DFT results

Sc-doped, O-deficient Pca2_1 HfO2 with Sc on 6.25% of cation sites and O vacancies on 1.56% (charge-compensating) plus 3.12% (uncompensated) of the O sites, stress-free, one quasi-random Hf30Sc2O61 cell, single domain, axis 1 the long one and 3 along the polarization as counted from fluorite; r2SCAN+rVV10; clamped-ion piezoelectric constant e33: 0.57 C/m²; internal-strain part of the piezoelectric constant e33: -2.08 C/m²; clamped-ion elastic constant C33: 436 GPa
Hf0.5Zr0.5O2:Ba (Pca2₁, 3.12% cation-site substitution, 1.56% of O sites vacant for charge balance), (111) film at -1% biaxial strain, one quasi-random Zr16Hf15BaO63 cell, single domain, axis 1 the long one and 3 along the polarization as counted from fluorite; r2SCAN+rVV10; clamped-ion piezoelectric constant e33: 0.60 C/m²; internal-strain part of the piezoelectric constant e33: -2.37 C/m²; clamped-ion elastic constant C33: 433 GPa
HfO2:Y (Pca2₁, 6.25% cation-site substitution, 1.56% of O sites vacant for charge balance), (001) film at 0% biaxial strain, one quasi-random Hf30Y2O63 cell, single domain, axis 1 the long one and 3 along the polarization as counted from fluorite; r2SCAN+rVV10; clamped-ion piezoelectric constant e33: 0.58 C/m²; internal-strain part of the piezoelectric constant e33: -1.92 C/m²; clamped-ion elastic constant C33: 444 GPa
La/Ta co-substituted Pca2₁ ZrO2 (La on 6.25% of cation sites, Ta on 6.25% of cation sites), (001) film at +2% biaxial strain, one quasi-random Zr28La2Ta2O64 cell, single domain, axis 1 the long one and 3 along the polarization as counted from fluorite; r2SCAN+rVV10; clamped-ion piezoelectric constant e33: 0.60 C/m²; internal-strain part of the piezoelectric constant e33: -3.22 C/m²; clamped-ion elastic constant C33: 401 GPa
charge-compensated Y/Sc co-doped polar orthorhombic ZrO2 (Pca2_1) with Y on 6.25% and Sc on 6.25% of cation sites and vacancies on 3.12% of O sites, stress-free, one quasi-random Zr28Y2Sc2O62 cell, single domain, axis 1 the long one and 3 along the polarization as counted from fluorite; r2SCAN+rVV10 (remark: a more distorted form of the stress-free polar phase is lower); clamped-ion piezoelectric constant e33: 0.55 C/m²; internal-strain part of the piezoelectric constant e33: -1.61 C/m²; clamped-ion elastic constant C33: 418 GPa
wurtzite Al0.75Sc0.25N with Mg on 4.17% of the cation sites and Hf on 4.17% of the cation sites, stress-free, one quasi-random Al32Sc12Hf2Mg2N48 cell, single domain; r2SCAN+rVV10; clamped-ion piezoelectric constant e33: -0.49 C/m²; internal-strain part of the piezoelectric constant e33: 2.88 C/m²; clamped-ion elastic constant C33: 374 GPa
wurtzite Al0.67Sc0.33N with Y on 8.33% of the cation sites, (0001) film at -3% biaxial strain, one quasi-random Al28Sc16Y4N48 cell, single domain; r2SCAN+rVV10; clamped-ion piezoelectric constant e33: -0.69 C/m²; internal-strain part of the piezoelectric constant e33: 2.44 C/m²; clamped-ion elastic constant C33: 385 GPa
polar orthorhombic (Pca21) HfO2 with Gd on 6.25% of the cation sites and Ta on 6.25% of the cation sites, stress-free, one quasi-random Hf28Gd2Ta2O64 cell, single domain, axis 1 the long one and 3 along the polarization as counted from fluorite; r2SCAN+rVV10; clamped-ion piezoelectric constant e33: 0.62 C/m²; internal-strain part of the piezoelectric constant e33: -2.11 C/m²; clamped-ion elastic constant C33: 449 GPa